Calculated properties

Si(111), with one H on each top Si atom, etch step (*Si)SiH2Cl + H(g) → *Si• + SiH3Cl(g) (H• breaking the last Si-Si back bond), 1.15 nm² cell by r2SCAN+rVV10 (remark: not checked against measurements) -> adsorption energy before reaction (negative if bound) -0.05 eV, ΔEr from isolated reactants to desorbed products -0.96 eV, energy of the adsorbed product state with respect to the separated reactants -1.20 eV, energy change on desorption of the gaseous product 0.24 eV